formula, symmetry, case, measured, functional, remark, result
ordered Ta0.5Nb0.5Sb (010), Imm2, 3.7 Å thick, -, GGA-PBEsol, -, work function φ 4.9 eV
ordered Ba0.5Sr0.5Cl2 (101), P4/mmm, 8.2 Å thick, -, r2SCAN meta-GGA, -, conduction band minimum below the vacuum level 1.5 eV
Mg3PbO4, I4mm, -, -, DFT-LDA, -, average volume per atom 16 Å³/atom
Hf3Se5Te, R3, -, -, PBE+D3(BJ), -, heat of formation -1.2 eV per atom
TaCl2I2, Immm, "neutral V_I (site 2 of 2), 30-atom simulation cell", -, DFT-LDA, -, calculated largest energy gap near the Fermi level 0.742 eV; calculated HOMO-LUMO energy gap ΔE_HL 0.034 eV
ordered Ta0.5Nb0.5C (10-10), P-3m1, 8.1 Å thick, -, r2SCAN+SOC, -, electronic DOS in a window of about ±0.2 eV centered on the Fermi energy 0.332 states/eV per atom
ordered In0.5Ga0.25Al0.25As, Pmm2, "neutral V_Al, 32-atom supercell, elemental reference states", -, GGA-PBE, -, formation energy 3.7 eV
Ti4Si3Ge, Fmmm, -, -, GGA-PBE, -, electronic DOS in a window of about ±0.4 eV centered on the Fermi energy 0.641 states/eV per atom
CoCu, P2/m, "(001) surface, 6.1 Å film", -, GGA-PBEsol, -, electronic DOS in a window of about ±0.2 eV centered on the Fermi energy 1.022 states/eV per atom; spin polarisation in the vicinity of the Fermi level -67.90 %; maximum local spin moment 1.722 μB
WMoGeSi3, Amm2, "(010) surface, 4.6 Å film", -, r2SCAN meta-GGA, -, electronic DOS in a window of about ±0.2 eV centered on the Fermi energy 0.604 states/eV per atom
Al4SiO8, C2/m, -, "Al4SiO8 (mullite, Pbam): band gap = 7.7 eV (single crystal, 2:1-mullite)", GGA-PBE, -, calculated band gap E_g 4.5 eV
AlCd (10-10), R-3m, 5.1 Å thick, -, GGA-PBE, doubtful, electronic DOS in a window of about ±0.2 eV centered on the Fermi energy 0.274 states/eV per atom